Computed values

At the HSE06 hybrid DFT level, a V_N center in rhombohedral MgN2Zr in R-3m (remark: further charges may be stable) shows a triple donor level (2+/3+) above E_v of 0.84 eV, a triple donor level (2+/3+) below E_c of 1.21 eV, a double donor level (1+/2+) above E_v of 1.51 eV, a double donor level (1+/2+) below E_c of 0.53 eV, a donor level (0/1+) above E_v of 2.04 eV and a donor ionization energy (0/1+) of 0.00 eV. According to r2SCAN with HSE06 band edges, a V_Sr center in tetragonal AsFSrZn in P4/nmm has an acceptor ionization energy (1-/0) of 0.04 eV, an acceptor level (1-/0) below E_c of 1.46 eV, a double acceptor level (2-/1-) above E_v of 0.16 eV and a double acceptor level (2-/1-) below E_c of 1.34 eV.